Calculated properties

Calculations on the band of the Si-Si stretch of SiH2 bonded to Si (one mode per cell) at the reacting site after the step Si2H6(g) → Si2H5* + H* (at the two atoms of one dimer (bare Si and bare Ge)) on clean Si(001)-2×1 (2.4 nm² cell) with PBEsol (remark: the product may have lower forms) yield an ω<sub>harm</sub> of 416 cm⁻¹. With HSE06 at r²SCAN's lattice, we obtain for the carbon-hafnium pair (CSi–HfSi) in α-quartz SiO<sub>2</sub> (P3<sub>2</sub>21) (charge 0, C1 symmetry, local vibrational mode: the 3rd highest of 5, in a phonon gap) (remark: its lab check passed, but had no case like this; the structure may be metastable in r2SCAN) a harmonic vibrational wavenumber of 1013 cm⁻¹. Calculations on the band of the symmetric N-H stretch of weakly hydrogen-bonded NH2 bonded to Si (one mode per cell) at the reacting site after the step N-H* + SiMe3Cl → N-SiMe2Cl* + CH4 on β-Si3N4(0001) with 6.0 NH2 and 6.0 NH per nm² (1.5 nm² cell) with HSE06-D3(BJ) (remark: such values missed their lab check in r2SCAN+rVV10; the product may have lower forms) yield an ω<sub>harm</sub> of 3534 cm⁻¹.